Q: What does DFT (r2SCAN) give for CrAl10 (space group Fd-3m)?
A: The Cr 3d electron count per atom (filled states) is 5.6, the barycentre of the filled part of the Cr 3d band referenced to the Fermi energy is -2.12 eV, the Al 3p electron count per atom (filled states) is 2.1 and the barycentre of the filled part of the Al 3p band referenced to the Fermi energy is -4.29 eV.

Q: What does r²SCAN+U give for ZnGaCrO4 (space group Imma)?
A: The Zn 3d electron count per atom (filled states) is 9.9, the DOS-weighted average of E − E_VBM over occupied Zn 3d states is -4.76 eV, the Ga 4s electron count per atom (filled states) is 0.5, the DOS-weighted average of E − E_VBM over occupied Ga 4s states is -6.15 eV, the Ga 4p electron count per atom (filled states) is 0.7 and the DOS-weighted average of E − E_VBM over occupied Ga 4p states is -4.49 eV.

Task: estimate the DFT (r2SCAN) result for Sr2PdAl3 (space group P63/mmc).
Answer: Pd 4d electron count per atom (filled states) 9.4, barycentre of the filled part of the Pd 4d band referenced to the Fermi energy -3.33 eV, Al 3p electron count per atom (filled states) 2.6 and barycentre of the filled part of the Al 3p band referenced to the Fermi energy -2.34 eV

Q: What does r²SCAN+U give for SrCaCrF7 (space group Pnma)?
A: The Cr 3d electron count per atom (filled states) is 3.8, the DOS-weighted average of E − E_VBM over occupied Cr 3d states is -2.01 eV, the F 2p electron count per atom (filled states) is 5.7 and the DOS-weighted average of E − E_VBM over occupied F 2p states is -3.41 eV.

Q: What does DFT (r2SCAN) give for WPd12Zn3 (space group P4/mmm)?
A: The W 5d electron count per atom (filled states) is 4.7, the barycentre of the filled part of the W 5d band referenced to the Fermi energy is -3.56 eV, the Pd 4d electron count per atom (filled states) is 9.3, the barycentre of the filled part of the Pd 4d band referenced to the Fermi energy is -2.84 eV, the Zn 3d electron count per atom (filled states) is 10 and the barycentre of the filled part of the Zn 3d band referenced to the Fermi energy is -6.92 eV.

Task: estimate the DFT (r2SCAN) result for Nb4GaC2N (space group P-6m2).
Answer: C 2p electron count per atom (filled states) 3.2, barycentre of the filled part of the C 2p band referenced to the Fermi energy -5.06 eV, N 2p electron count per atom (filled states) 4.1 and barycentre of the filled part of the N 2p band referenced to the Fermi energy -5.11 eV

Q: What does DFT (r2SCAN) give for K3Al2(PO4)3 (space group Pna21)?
A: The O 2p electron count per atom (filled states) is 5.1 and the DOS-weighted average of E − E_VBM over occupied O 2p states is -3.01 eV.

Task: estimate the r²SCAN+rVV10 result for CsKHgS2 (space group Cmme).
Answer: S 3p electron count per atom (filled states) 5.1 and DOS-weighted average of E − E_VBM over occupied S 3p states -0.97 eV

Task: estimate the DFT (r2SCAN) result for K2ZnGeF6 (space group R-3).
Answer: Ge 4p electron count per atom (filled states) 0.8, DOS-weighted average of E − E_VBM over occupied Ge 4p states -5.37 eV, F 2p electron count per atom (filled states) 5.7 and DOS-weighted average of E − E_VBM over occupied F 2p states -4.26 eV

Task: estimate the r²SCAN+U result for Sn2MoO6 (space group P42/mnm).
Answer: O 2p electron count per atom (filled states) 5.0 and DOS-weighted average of E − E_VBM over occupied O 2p states -3.88 eV

Q: What does DFT (r2SCAN) give for MgNi2Al3 (space group P4/mmm)?
A: The Ni 3d electron count per atom (filled states) is 9.0, the barycentre of the filled part of the Ni 3d band referenced to the Fermi energy is -2.42 eV, the Al 3p electron count per atom (filled states) is 2.6 and the barycentre of the filled part of the Al 3p band referenced to the Fermi energy is -4.04 eV.

Task: estimate the DFT (r2SCAN) result for MgPtAs (space group F-43m).
Answer: Pt 5d electron count per atom (filled states) 9.2, barycentre of the filled part of the Pt 5d band referenced to the Fermi energy -3.41 eV, As 4s electron count per atom (filled states) 1.8, barycentre of the filled part of the As 4s band referenced to the Fermi energy -11.21 eV, As 4p electron count per atom (filled states) 3.9 and barycentre of the filled part of the As 4p band referenced to the Fermi energy -3.72 eV